Task: estimate the optB88-vdW result for a (11-20) film of TiMoC (about 8 Å thick).
Answer: density of states N(E) averaged over approximately EF ± 0.2 eV 0.847 states/eV per atom